Calculations on an interstitial Ti in OSG (SiCOH) (a quarter of bridging linkages CH2) (net charge +1, mean of per-cell minimum-energy sites) with DFT (r2SCAN) (remark: this method missed its lab check; the glass is a bond-switching model) yield a NN distance around Ti of 1.74 Å. With DFT (r2SCAN), we obtain for interstitial Ti at the 30° Shockley partial in Ge [Fd-3m] (Burgers vector 1/6⟨112⟩, line along ⟨110⟩, glide plane (111), core structure: glide set, with its core atoms paired along the line, one defect per 16.1 Å of line) a d_NN(Ti), bulk, q = +1 of 2.57 Å, a q_Löwdin(Ti), bulk, defect charge +1 of 0.62 e and a Hirshfeld-projected atomic moment of titanium in the bulk for defect charge +1 of 1.62 μ_B.